tetragonal Sc$_2$IrCu in P4/mmm | r2SCAN | unscreened free-electron (Drude) plasma energy 5.07 eV | lowest bare plasma energy over all polarisations 4.61 eV | lowest plasmon energy 12.96 eV | localized surface plasmon resonance quality factor −ε$_1$/ε$_2$ at 633 nm 0.31 | solar energy absorption of an opaque layer 43 % | daylight transmittance of a 10 nm film 43 %